barium lanthanum iron oxide Ba<sub>2</sub>LaFeO<sub>6</sub> (Fm-3m, #225), Sc dopant on a La site, substituted fraction x = 1/4 by PBEsol+DMFT → maximum long-time d-shell magnetic moment in the paramagnetic phase 2.949 μB, highest instantaneous on-site magnetic moment of the d electrons 3.202 μB
potassium gold bromide KAuBr<sub>6</sub> (P-1, #2) by M06-SX → calculated width of the largest electronic gap close to E<sub>F</sub> 2.670 eV, calculated energy gap between occupied and unoccupied states 2.670 eV